Calculated properties

[rev-vdW-DF2] bare m-ZrO2(001) surface, ordered monolayer of the amine C8H19N (R-NH2 → RNH2*, R = octyl), 2.48 molecules/nm², 2 per cell (remark: not checked against measurements; the surface may rebuild to a lower form; includes a rearrangement of the surface): reaction energy per molecule (from the uncoated surface and the gas, negative if favourable) = -2.12 eV, reaction energy per area (from the uncoated surface and the gas, negative if favourable) = -5.3 eV/nm²
[RPBE//rev-vdW-DF2] HCOOH(ads) → CHOH(ads) + O(ads) on acetylacetonate-covered Mo(110) (2.3 ligands/nm²), 1.75 nm² cell, acac: acetylacetonate (remark: the layer has a lower arrangement that the search missed; the top lies below the separated reactants or products): reverse activation barrier from the separately adsorbed products = 1.45 eV
[r2SCAN+rVV10//rev-vdW-DF2] SiH3Cl* dissociating to SiH2Cl* + H* on Ni/Si-terminated NiSi(111) at 1.9 acac/nm², 1.54 nm² cell, acac: acetylacetonate (remark: not checked against measurements): reaction energy (each species adsorbed separately) = -1.18 eV
[rev-vdW-DF2] clean Nb(110) single-crystal surface, ordered monolayer of the thiol C4H10S (R-SH → RS* + ½ H2, R = butyl), 5.21 molecules/nm², 2 per cell: number of gauche bonds in the tails = 0 per cell, mean number of bonds to the surface = 3.5 per molecule, mean bond length from the molecule's S to the surface's Nb = 2.52 Å
[PBEsol ΔSCF on r2SCAN+rVV10 geometries] silanol-terminated SiO2 (α-cristobalite, (101) face) with 4.9 single ≡Si–OH sites per nm², C atom (in a molecule with no bond to the surface; bonded to 2 H, O and C; one of 3 alike) of intact adsorbed Sb(OEt)3, 0.61 nm⁻² coverage (remark: its lab check passed, but had no case like this; less sure, as electrons probably drifted into a level that the hole pulls down): core-level C 1s binding energy (from the vacuum level of the adsorbate-free surface, calibrated to one measured line) = 291.96 eV
[HISS] 4H-SiC [P63mc], Cl on C's site next to vanadium (V, which isn't a vacancy) on Si's site, on the quasi-cubic site of C and the quasi-cubic site of Si, net spin 1 μB at charge +3 and 2 μB at charge +2 (remark: from an extrapolated curve; such barriers missed their lab check, and real ones can be far lower): classical capture barrier from the configuration-coordinate curves (hole capture at charge +2) = 0.01 eV
[PBEsol on rescaled r2SCAN geometries] W [Pm-3n], Br interstitial, p(Br2) = 1 bar, compound formation neglected (remark: not checked against measurements): log10 of the solubility in Br atoms per host atom (100 °C) = -119.6, log10 of the solubility in Br atoms per host atom (400 °C) = -68.7, log10 of the solubility in Br atoms per host atom (800 °C) = -45.0
[r2SCAN+rVV10] one He atom on free-standing graphene with a divacancy rebuilt as three pentagons and three heptagons, TS geometry for crossing the membrane: distance from the sheet's mid-plane = 0.00 Å, lateral distance from the defect's centre = 1.81 Å, Bader charge of He = -0.07 e, shortest distance from the guest He to the sheet's C = 1.66 Å, widening of the opening (mean in-plane move of the nearest atoms away from the guest) = 0.07 Å, largest displacement of an atom of the sheet = 0.10 Å
[RPBE ΔSCF on r2SCAN+rVV10 geometries] uncovered (111) face of copper, surface Cu atom (bonded to 9 Cu, and to C of the adsorbate; level with the adsorbate-free surface's top heavy atom; one of 2 alike) beside intact adsorbed 3-hexyne, 0.67 nm⁻² coverage (remark: its lab check passed, but had no case like this): core-level Cu 2p3/2 binding energy (from the Fermi level, calibrated to one measured line) = 932.73 eV, core-level Cu 2p3/2 binding-energy shift (relative to the substrate's own line) = -0.08 eV
[HISS] an O vacancy with 2 N in place of 2 O beside it near the interface of amorphous SiO2 on amorphous InGaZnO4 (model 2), 6.6 Å into the amorphous InGaZnO4 from interface 1 (remark: one site in one model; a metastable level in HSE06; involves a charge at which two N have bonded as N2 or its anion; the defect moves or rebonds away from this site; includes a wider rearrangement of the stack; an unsure charge correction; the same calculation in HSE06 missed its lab check): transition level above valence band of amorphous InGaZnO4 (+3/+2) = 2.07 eV
[rev-vdW-DF2] surface-bound CH3NH2 on aluminum-terminated NiAl(100): zero-point energy change on adsorption = 0.08 eV, net Bader charge on the adsorbate = -0.13 e, work function change on adsorption (one adsorbate per 1.0 nm²) = -0.76 eV, highest harmonic wavenumber of the adsorbate = 3300 cm-1
[r2SCAN ΔSCF on r2SCAN+rVV10 geometries] HfO2(001) (monoclinic, hydroxylated, bridging OH at 7.6 nm⁻²), N atom (in C9H17N2Zr; bonded to 2 C and Zr, and to Hf of the surface; one of 2 alike) of the adsorbed product of the step O-H* + ZrCp(NMe2)3 → O-Zr(C5H5)(NMe2)2* + HNMe2, 0.95 nm⁻² coverage (remark: not checked against measurements; the product may have lower forms): core-level N 1s binding-energy shift (relative to N bonded to 2 C and Zr in gaseous ZrCp(NMe2)3, a mean over 3 such atoms) = -0.08 eV, initial-state part of the N 1s shift (relative to N bonded to 2 C and Zr in gaseous ZrCp(NMe2)3, a mean over 3 such atoms) = 1.00 eV, final-state (screening) part of the N 1s shift (relative to N bonded to 2 C and Zr in gaseous ZrCp(NMe2)3, a mean over 3 such atoms) = -1.08 eV
[HSE06//r2SCAN+rVV10] a rearranged form of fluorinated hexagonal La2O3(0001), with F, after replacing 5.0 O per nm² by 2 F each, 1.20 nm² cell: shift of the vacuum level from the unmodified surface (against the potential deep in the slab) = 0.66 eV
[r2SCAN ΔSCF on HSE06+D3(BJ) geometries] amorphous HfO2/monolayer WSe2 stack, Hf atom (bonded to 6 O at 1.97 to 2.29 Å; 3.3 Å from the defect's centre; 3.2 Å into the amorphous HfO2 from the interface) at an O vacancy with added F (charge +1; 0.5 Å into the amorphous HfO2 from the interface) in a stack (remark: atoms' shifts narrowly missed their lab check; one small model of the interface; includes a wider rearrangement of the stack; atoms move off their sites; the frozen core made Hf's shifts 21% too large in test molecules): core-level Hf 4f binding-energy shift (relative to the mean line inside the amorphous HfO2 without the defect) = -0.21 eV
[transition-state theory on rev-vdW-DF2 on r2SCAN+rVV10 geometries] amorphous As2Se3, one He atom (remark: not checked against measurements; a learned potential made the glass; uncertain by an order of magnitude or more; a real film may be far more permeable; in some cells a lower path may be missing, or the top is approximate, as no saddle converged): log10 of the permeability in mol/(m s Pa) (dilute gas, 25 °C, median over 5 cells) = -21.7, log10 of the permeability in mol/(m s Pa) (dilute gas, 200 °C, median over 5 cells) = -18.4, log10 of the permeability in mol/(m s Pa) (dilute gas, 400 °C, median over 5 cells) = -16.8
[RPBE] diffusion of the pair of substitutional B and a vacancy on Si sites along the Σ5 (310)[001] symmetric tilt grain boundary in fluorite CoSi2 (remark: not checked against measurements; a lower path may exist): migration barrier (along [001]) = 2.51 eV, migration barrier (along [1-30]) = 2.74 eV, migration barrier in the easiest direction minus the bulk's = 1.16 eV, migration barrier in the easiest direction minus the bulk's, plus the segregation energy = -0.93 eV
[r2SCAN+rVV10] Hf0.5Zr0.5O2:(La,Mo) in the polar Pca2₁ phase, on 12.5% and 6.25% of cation sites respectively, fully relaxed, one Hf13Zr13La4Mo2O64 SQS, uniform shift-across (SA) switching path through Pbcm, O passing through the cation planes: volume per cation site (at the transition state) = 34.32 Å³, calculated band gap (at the transition state) = 1.68 eV
[rev-vdW-DF2] hydroxylated α-Al2O3(0001), with 15.3 bridging OH per nm², ordered monolayer of the silanetriol C6H3F5O3Si (O-H* + R-Si(OH)3 → O-Si(OH)2R* + H2O, R = pentafluorophenyl) (remark: not checked against measurements; the silanes aren't cross-linked; a small difference, which magnifies errors): reaction energy per added molecule (on going from 2.56 to 3.41 per nm², negative if favourable) = 0.5 eV
[hybrid DFT (HSE06)] AlN, Tc replacing Al, charge +1, spin 1/2, about Cs symmetry, nucleus: Al with 4 N at 1.89 to 1.91 Å, 3.22 Å from the atom with the most spin (remark: the isotropic part lacks core polarization): principal ²⁷Al hyperfine value (smallest in size) = 8.89 MHz, principal ²⁷Al hyperfine value (middle in size) = 9.67 MHz, principal ²⁷Al hyperfine value (largest in size) = 14.4 MHz
[ωB97X-D3(BJ)] reaction of Si(OCH3)4 with HBr to form SiBr(OCH3)3 and CH3OH in the gas phase: Si-Br distance (new bond in the first product) = 2.23 Å, Si-Br Mayer bond order (new bond in the first product) = 1.09, Hirshfeld charge on the Si in the first product = 0.50 e, H-O distance (new bond in the second product) = 0.96 Å, H-O Mayer bond order (new bond in the second product) = 0.98
[ωB97M-V/C-PCM//B3LYP-D4] the aqueous oxidation of the Si-Ge bond of SiH-Ge at a corner of a ten-atom cage cut from silicon and capped with H, as on a (111) face, with Si elsewhere (a cluster model of SiGe) by peracetic acid, 3 further explicit waters, etchant at 1 mol/L, one-step oxidation (remark: this method missed its lab check; ωB97M-V's barriers for Ge and SiGe are far above those from measured etch rates): Gibbs energy barrier at 25 °C (largest rise from the reactants or any minimum reached first) = 141.7 kJ/mol, log10 of the Eyring rate per bond in s⁻¹ (25 °C, 1 mol/L of etchant) = -12.0
[DFT (r2SCAN)] amorphous In-Ga-Zn oxide (In:Ga:Zn = 5:1:6), O atom (bonded to 2 In and 2 Zn; 3.63 Å from the defect) at an O vacancy holding one H (charge +1; as H on metal; the missing O was bonded to 3 In and 1 Zn; nearest metals Zn at 2.0 Å, In at 2.3 Å, In at 2.4 Å, In at 2.8 Å and In at 2.8 Å) (remark: not checked against measurements; a learned potential made the glass; without the cell's charged background, about 0.2 eV higher per unit of positive charge; with the core hole its sign may differ): initial-state O 1s binding-energy shift (relative to its element's mean in the defect-free film) = -0.27 eV, initial-state O 1s binding-energy shift (relative to the same atom without the defect) = 0.01 eV
[r2SCAN+rVV10] hexafluoroacetylacetone (enol) adsorbed on Si(110), with one H on each top Si atom, adsorbed as the whole molecule, 0.80 per square nanometre (remark: at best metastable, as a reacted form is lower in r2SCAN+rVV10): net Bader charge on the adsorbate = -0.05 e, vacuum level shift on adsorption = 0.04 eV
[G0W0@ωB97X-D3(BJ)//ωB97X-D3(BJ)] gaseous SeOF, name: fluorooxoselenium (remark: not checked against measurements): binding energy of occupied level 1 (counted from the highest, with levels of like energy grouped) = 10.0 eV, binding energy of occupied level 2 (counted from the highest, with levels of like energy grouped) = 12.4 eV, binding energy of occupied level 3 (counted from the highest, with levels of like energy grouped) = 12.8 eV, binding energy of occupied level 4 (counted from the highest, with levels of like energy grouped) = 12.8 eV, binding energy of occupied level 5 (counted from the highest, with levels of like energy grouped) = 13.9 eV, binding energy of occupied level 6 (counted from the highest, with levels of like energy grouped) = 14.3 eV